Computed values

Compound, Symmetry, Functional, Result
In2Au5Ca, "Immm, orthorhombic", r2SCAN, ε_2^inter(3 eV) 5.8; ε_2^inter(5 eV) 4.0
Al5Ti, "Cmmm, orthorhombic", r2SCAN, ε_2^inter(3 eV) 21; ε_2^inter(5 eV) 8.8
Y4Sb2PTe, P2/m, r2SCAN+rVV10, ε_2^inter(3 eV) 10; ε_2^inter(5 eV) 9.7
Ag5PTe2Se4, Amm2, r2SCAN+rVV10, ε_2^inter(0.5 eV) 0.70; ε_2^inter(0.75 eV) 1.7; ε_2^inter(1 eV) 2.4; ε_2^inter(1.25 eV) 3.8; ε_2^inter(1.5 eV) 5.2; ε_2^inter(2 eV) 9.6
Nb2TaGa2S6, "R32, rhombohedral", r2SCAN+rVV10, ε_2^inter(0.5 eV) 4.8; ε_2^inter(0.75 eV) 5.5; ε_2^inter(1 eV) 1.9; ε_2^inter(1.25 eV) 0.40; ε_2^inter(1.5 eV) 0.17; ε_2^inter(2 eV) 6.1
AuBi2Se2, "P2_1/m, monoclinic", r2SCAN+rVV10, ε_2^inter(3 eV) 22; ε_2^inter(5 eV) 6.2
Ba2Zn4SnSi3, P-4m2, r2SCAN, ε_2^inter(3 eV) 21; ε_2^inter(5 eV) 7.0
Sn2BiTe3, "Immm, orthorhombic", r2SCAN+rVV10, ε_2^inter(0.5 eV) 40; ε_2^inter(0.75 eV) 61; ε_2^inter(1 eV) 36; ε_2^inter(1.25 eV) 45; ε_2^inter(1.5 eV) 59; ε_2^inter(2 eV) 28
RhCrTa2, "P4/mmm, tetragonal", r2SCAN, ε_2^inter(3 eV) 19; ε_2^inter(5 eV) 13
Ta2YSi2, "I4/mmm, tetragonal", r2SCAN, ε_2^inter(3 eV) 16; ε_2^inter(5 eV) 9.6
InPt4Sr, "F-43m, cubic", r2SCAN, ε_2^inter(3 eV) 12; ε_2^inter(5 eV) 6.6
MAB phase AlMo2B2, "Cmmm, orthorhombic", r2SCAN, ε_2^inter(0.5 eV) 37; ε_2^inter(0.75 eV) 21; ε_2^inter(1 eV) 11; ε_2^inter(1.25 eV) 8.1; ε_2^inter(1.5 eV) 8.0; ε_2^inter(2 eV) 11
Ra3Mg2As4, C2/m, r2SCAN+rVV10, ε_2^inter(3 eV) 9.7; ε_2^inter(5 eV) 8.6
YPdSb, P63mc, r2SCAN, ε_2^inter(3 eV) 15; ε_2^inter(5 eV) 10
PdHfSc2, "P4/mmm, tetragonal", r2SCAN, ε_2^inter(0.5 eV) 86; ε_2^inter(0.75 eV) 46; ε_2^inter(1 eV) 39; ε_2^inter(1.25 eV) 39; ε_2^inter(1.5 eV) 27; ε_2^inter(2 eV) 13
CoWTi2, "P4/mmm, tetragonal", r2SCAN, ε_2^inter(0.5 eV) 66; ε_2^inter(0.75 eV) 63; ε_2^inter(1 eV) 39; ε_2^inter(1.25 eV) 32; ε_2^inter(1.5 eV) 26; ε_2^inter(2 eV) 23